DFT results

Task: estimate the r2SCAN result for TiNb14Cr in Cmmm.
Answer: quadrupole coupling size (Cr) 1.47 MHz and highest NQR line (Cr) 0.772 MHz

Task: estimate the r2SCAN result for TiO(SO4) in Pnma.
Answer: quadrupole coupling size (S) 1.63 MHz and highest NQR line (S) 0.910 MHz

Q: What does r2SCAN+rVV10 give for CsCmS₄ in P4/nbm?
A: The quadrupole coupling size (S) is 43.0 MHz and the highest NQR line (S) is 21.5 MHz.

Q: What does r2SCAN give for Zn₂AuCu₂Ti₂ in R-3m?
A: The quadrupole coupling size (Cu) is 6.59 MHz, the highest NQR line (Cu) is 3.31 MHz, the field gradient Vzz (Zn) is 0.90 ×10²¹ V/m², the field gradient's asymmetry (Zn) is 0.02, the quadrupole coupling size (Zn) is 2.65 MHz and the highest NQR line (Zn) is 0.794 MHz.

Q: What does r2SCAN give for VNb₂B₄ in Immm?
A: The quadrupole coupling size (V) is 4.32 MHz and the highest NQR line (V) is 0.902 MHz.

Task: estimate the r2SCAN result for Zn₂Pt₂Mn in Cmmm.
Answer: quadrupole coupling size (Zn) 9.68 MHz and highest NQR line (Zn) 2.63 MHz

Q: What does r2SCAN give for In₃ZnCa₃Ge₂ in P-62m?
A: The quadrupole coupling size (Zn) is 0.977 MHz, the highest NQR line (Zn) is 0.293 MHz, the field gradient Vzz (In) is -4.87 ×10²¹ V/m², the field gradient's asymmetry (In) is 0.08, the quadrupole coupling size (In) is 91.0 MHz and the highest NQR line (In) is 15.2 MHz.

Q: What does r2SCAN+rVV10 give for ThSrP₂S₈ in P4₂/mbc?
A: The quadrupole coupling size (Th) is 778 MHz, the highest NQR line (Th) is 233 MHz, the field gradient Vzz (P) is -1.83 ×10²¹ V/m² and the field gradient's asymmetry (P) is 0.39.